We ran r2SCAN meta-GGA on Gd2CrN2 (space group No. 139) and found that its largest atom-resolved magnetic moment is 6.91 μ_B, its Js is 0.00 T, its absolute value of the spin polarization at EF is 0.00 % and its FM stabilisation energy against the most favourable competing order is -139.6 meV per magnetic atom.
When Tl2Pd3PtTe6 (space group No. 164) is calculated with r2SCAN+rVV10, the formation enthalpy is -0.43 eV per atom.
We ran r2SCAN, quasi-harmonic to first order on tetragonal YC2 (space group I4/mmm) and found that its direction-averaged linear expansion coefficient αL(300 K) computed with the r2SCAN functional is 10.1 ×10⁻⁶ K⁻¹, its linear thermal expansivity α averaged from 300 K to 1000 K using the r2SCAN meta-GGA is 11.4 ×10⁻⁶ K⁻¹, its thermodynamic Gruneisen parameter γth at T = 300 K from the r2SCAN meta-GGA is 1.51 and its constant-volume thermal pressure coefficient at 300 K from the r2SCAN functional is 3.36 MPa/K. Experiment gives it a linear thermal expansion coefficient of 7 10⁻⁶/K (293 to 1273 K).
When ThSn4 (space group P4/mmm) is calculated with r2SCAN meta-GGA, the formation enthalpy is -0.29 eV per atom.